Sr₄Hg₃O₇ (R3̄m) | r2SCAN meta-GGA | formation enthalpy -2.01 eV/atom
Ca₂CdSnS₄ (Pmm2), gap: HSE06, wavelength: 589, thickness: 500 | r2SCAN meta-GGA | calculated Kane energy at the minimum direct band gap 3.86 eV
Co₅Ni₃B₇ (Imm2) | r2SCAN meta-GGA | bulk modulus B_0 277 GPa
AgPN₂ (I4̄2d) | r2SCAN meta-GGA | formation enthalpy -0.17 eV/atom
AgHg₄O₄F (C2/c) | HSE06 hybrid DFT | calculated VBM–CBM gap 0.00 eV
Cs₃MnS₄ (C2/c) | r2SCAN+rVV10 | atomic volume 33.8 Å3/atom
CrSbF₈ (C2/m) | r2SCAN+U | formation enthalpy -2.64 eV/atom
RbIF₆ (P6₃mc) | DFT (PBE) | magnetization M 0.00 Bohr magnetons per atom
LiScF4 (I41/a) | r2SCAN meta-GGA | shear modulus 33.8 GPa | E-modulus 91 GPa
FeAsO4 (I41md) | a study of an altermagnet's splitting in HSE06 (with r2SCAN+rVV10's k-mesh correction) (remark: from a coarse k-mesh) | mean AM spin splitting at the HSE06 level 0.204 eV
ZrBrCl (Pnma) | r2SCAN+rVV10 | atomic volume 24.1 Å3/atom
Na₂BeB₆ (P4/mmm) | DFT (PBE) | formation enthalpy 0.08 eV/atom